Simulation summary

formula  case  method  remark  mean internuclear distance r of the bonds taking part in the stretch [angstrom]  Cartesian IFC between the bonded atoms in the bond direction [eV/Å²]  relative weight of the specified vibration in the band [%]
α-cristobalite SiO2(101) with 4.9 single silanols per nm²  band of the antisymmetric N-C stretch of CH3 bonded to N (mixed with the rock of CH3 bonded to N; 2 modes per cell) at the reacting site after the step O-SiMe3* + Sn(NMe2)4 → O-Sn(NMe2)3* + SiMe3(NMe2) (earlier: SiMe3(NMe2) binds at O-H and loses NMe2 as HNMe2), 1.6 nm² cell  r2SCAN+rVV10  the product may have lower forms  1.458  20.2  66